{"formula": "Ti7BiSi8O28", "sg": "C2, #5", "xc": "HSE06", "E_f [eV/atom]": -2.88}
{"formula": "NiZrB2O6", "sg": "R-3, #148", "xc": "r2SCAN+U, with HSE06's ε∞", "frequency of the highest optical mode at the Γ point (LO–TO splitting included) [cm⁻¹]": 1391}